{"compound": "orthorhombic Ba₂VN₃", "space_group": "Cmce, no. 64", "method": "r2SCAN", "density [g/cm³]": 5.51, "energy above competing phases [meV/atom]": -181, "cohesive energy [eV/atom]": 5.14}
{"compound": "monoclinic MgAlGeN₃", "space_group": "Cc, no. 9", "method": "r2SCAN", "calculated band gap [eV]": 3.8}